First-principles data

crystal	case	theory	remark	infrared intensity per cell for polarization perpendicular to the surface [km/mol]
hydroxylated (101) face of α-cristobalite SiO2 with 4.9 OH nm⁻² present as single silanols	band of the symmetric C-H stretch of CH3 bonded to Si (3 modes per cell) at the reacting site before the step O-SiMe3* + Sn(NMe2)4 → O-Sn(NMe2)3* + SiMe3(NMe2) (earlier: SiMe3(NMe2) binds at O-H and loses NMe2 as HNMe2), 1.6 nm² surface cell	r2SCAN+rVV10	not checked against measurements	2.1